r2SCAN+rVV10 gives a freestanding (001)-oriented Hf0.5Zr0.5O2 thin film 2 cation layers thick, cut from the ferroelectric orthorhombic Pca2_1 phase (c is the polar axis, cation planes alternate between Hf and Zr, equilibrium in-plane lattice, areas of the original cut, nothing adsorbed, face names follow the as-cut polarization) (remark: not checked against measurements) an energy of the crystal that it was cut from relative to the bulk monoclinic (P21/c) phase of 39.3 meV per cation.
r2SCAN on r2SCAN+rVV10 geometries gives a freestanding (011)-oriented HfO2 thin film 8 cation layers thick, cut from the ferroelectric orthorhombic Pca2_1 phase (c-axis polarization, 3 NH3 added to each side of the slab, in-plane cell area 37 Å²) (remark: not checked against measurements) an energy of the crystal that it was cut from relative to the bulk monoclinic (P21/c) phase of 61.7 meV per cation.
one-shot HSE06 on r2SCAN+rVV10 orbitals and geometries predicts that a substrate-free ZrO2 film 8 cation layers thick, cut parallel to the (101) plane of the non-polar Pbcn crystal (indexed with a = 5.0 Å, b = 5.6 Å, c = 5.2 Å, no adsorbates) (remark: not checked against measurements) has an energy of the crystal that it was cut from relative to the bulk monoclinic (P21/c) phase of 108.6 meV per cation.